Computed values

S6SnW2 (space group P3m1) by rev-vdW-DF2 -> volume 19.4 A^3/atom
GeSi8Sn (space group Imm2) by revTPSS -> volume 21.7 A^3/atom
CdS6Se2Zn7 (space group P3m1) by DFT-PBEsol -> calculated lowest direct bandgap 1.324 eV
ScMnPt2 (space group P4/mmm) by SevenNet-0 (machine-learned potential) -> volume 16.3 A^3/atom
CdMnZn2 (space group I4/mmm) by DFT-r2SCAN -> formation energy per atom 0.04 eV per atom
Ga2AlSb3 (space group F222) by DFT-HSE06 (remark: doubtful: it includes the strain energy of another functional's geometry) -> formation energy per atom 0.03 eV per atom
C6CuF5 (space group Cmcm) by vdW-DF2 -> calculated E_gap 2.56 eV
WZr8 (space group I4/mmm), ε_biax = -0.5% in the (001) plane by DFT-r2SCAN -> a-axis lattice constant 10.78 Å, unit-cell edge length c 3.426 Å, mass per unit volume 7.617 g/cm^3, mean nearest-neighbor separation 2.967 Å, shortest center-to-vertex distance in the Zr coordination polyhedron 2.887 Å, longest Zr–X distance (X = first-shell neighbor) 3.751 Å
AlCo2Ti (space group P4/mmm), in the unit cell of MnCo2Al by DFT-PBEsol -> density of states within about 0.4 eV of the Fermi energy 0.747 states/eV per atom
SeZn (space group P4_2/mnm), ε_biax = +0.75% in the (100) plane by DFT (LDA) -> calculated lowest direct bandgap 1.041 eV; vs experimental value: unstrained SeZn (F-43m): band gap = 2.6 eV (0 K)
Mn2Se6Ti (space group P-3m1), at p = 2 GPa by DFT-HSE06 -> magnetic moment 0.67 μB per atom
SrHOF (space group P63mc), +4.5% shear strain between [1-100] and [11-20] by DFT-HSE06 -> calculated E_gap 6.45 eV